Computed values

compound  space group  case  method  result
rhombohedral TlBaPbBiAsF5  R3m  -  rev-vdW-DF2  density 6.78 g/cm³; energy above competing phases 61 meV/atom
cubic Sn6SiO8  F-43m  -  r2SCAN  density 5.19 g/cm³; energy above competing phases 54 meV/atom; cohesive energy 4.80 eV/atom
tetragonal PdSnTe2  I-42d  -  r²SCAN+rVV10  density 7.93 g/cm³; energy above competing phases 206 meV/atom; cohesive energy 3.37 eV/atom; states at Fermi level 0.24 per eV per atom
hexagonal Ca5Sm2Rh  P-6m2  non-spin-polarized  r2SCAN  density 3.33 g/cm³; states at Fermi level 1.189 per eV per atom